First-principles data

Calculations on Hf6PtIn2 (P-62m) with vdW-DF3-opt1 yield a mean density of states in a window of roughly ±0.4 eV centred on E<sub>F</sub> of 0.974 states/eV per atom.
With r²SCAN, we obtain for SrMg4La5 (P4/mmm) a mean density of states in a window of roughly ±0.4 eV centred on E<sub>F</sub> of 1.111 states/eV per atom.
Calculations on TiTaWAl (F-43m) with optB88-vdW yield a mean density of states in a window of roughly ±0.4 eV centred on E<sub>F</sub> of 0.674 states/eV per atom.
With GGA-PBEsol, we obtain for Si<sub>Ge</sub> in IrGe<sub>2</sub> (Fm-3m, no. 225) (substituted fraction x = 1/16) a mean density of states in a window of roughly ±0.4 eV centred on E<sub>F</sub> of 0.441 states/eV per atom.
With r²SCAN, we obtain for TiRhSi (Pnma, no. 62) a mean density of states in a window of roughly ±0.4 eV centred on E<sub>F</sub> of 0.692 states/eV per atom, a modulus of rigidity (Hill average) of 99.37 GPa, an E<sub>VRH</sub> of 256.0 GPa, a ν (Hill average) of 0.288, a longitudinal sound velocity v<sub>l</sub> (polycrystalline) of 6.954 km s⁻¹ and a polycrystalline transverse sound velocity of 3.792 km s⁻¹.
Calculations on Sc<sub>2</sub>CuAl (P4/mmm, no. 123) with LDA yield a mean density of states in a window of roughly ±0.4 eV centred on E<sub>F</sub> of 0.756 states/eV per atom.
With TM, we obtain for neutral O<sub>i</sub> in Ca<sub>3</sub>Ga<sub>4</sub>Al<sub>2</sub> (C2/m, no. 12) (supercell of 27 atoms) a mean density of states in a window of roughly ±0.4 eV centred on E<sub>F</sub> of 0.314 states/eV per atom.
With r²SCAN, we obtain for ZrScIr3In2 (Pm) a mean density of states in a window of roughly ±0.4 eV centred on E<sub>F</sub> of 0.559 states/eV per atom and a ΔE<sub>mix</sub> vs. R3m Sc<sub>2</sub>Ir<sub>3</sub>In<sub>2</sub> and R3m Zr<sub>2</sub>Ir<sub>3</sub>In<sub>2</sub> of 3.421 meV atom⁻¹.
Calculations on TaTeSe<sub>3</sub> (Ama2, no. 40) with r²SCAN yield a mean density of states in a window of roughly ±0.4 eV centred on E<sub>F</sub> of 0.301 states/eV per atom and a ΔE<sub>mix</sub> vs. P4/mcc TaTe<sub>4</sub> and P4/mcc TaSe<sub>4</sub> of -3.279 meV atom⁻¹.
With LDA, we obtain for RhPd<sub>3</sub>Ge<sub>4</sub> (Pm, no. 6) a mean density of states in a window of roughly ±0.4 eV centred on E<sub>F</sub> of 0.295 states/eV per atom.
Calculations on CuAg<sub>3</sub>V<sub>4</sub>O<sub>12</sub> (Immm, no. 71) with r²SCAN (remark: doubtful: the average over energy may be far from the value at the Fermi level itself, and can even change the other way) yield a mean density of states in a window of roughly ±0.4 eV centred on E<sub>F</sub> of 0.337 states/eV per atom.
Calculations on neutral Cu<sub>Pt</sub> in Pt<sub>2</sub>NiCu<sub>5</sub> (Pmmm, no. 47) (supercell of 32 atoms) with vdW-DF-cx yield a mean density of states in a window of roughly ±0.4 eV centred on E<sub>F</sub> of 0.846 states/eV per atom.
Calculations on Mn<sub>2</sub>Ge (P6<sub>3</sub>/mmc, no. 194) with PBEsol+SOC yield a mean density of states in a window of roughly ±0.4 eV centred on E<sub>F</sub> of 0.907 states/eV per atom, a max. atomic spin moment m<sub>s</sub> of 2.699 μ_B and a maximum magnitude of the site-projected orbital moment of 0.038 μ_B.
Calculations on Ti<sub>3</sub>Pd<sub>4</sub> (R-3, no. 148) with r²SCAN+rVV10 yield a mean density of states in a window of roughly ±0.4 eV centred on E<sub>F</sub> of 0.962 states/eV per atom.
With GGA-PBEsol, we obtain for NbZrTi<sub>2</sub>As<sub>2</sub> (Cmcm, no. 63) a mean density of states in a window of roughly ±0.4 eV centred on E<sub>F</sub> of 0.695 states/eV per atom, a modulus of rigidity (Hill average) of 73.56 GPa, an E<sub>VRH</sub> of 191.6 GPa, an ω<sub>max</sub>(Γ) of the simulation cell of 363.2 cm-1, a ν (Hill average) of 0.302 and a longitudinal sound velocity v<sub>l</sub> (polycrystalline) of 6.003 km s⁻¹.
Calculations on Sc<sub>4</sub>PAsBi<sub>2</sub> (P2/m, no. 10) with HSE03 yield a mean density of states in a window of roughly ±0.4 eV centred on E<sub>F</sub> of 0.225 states/eV per atom.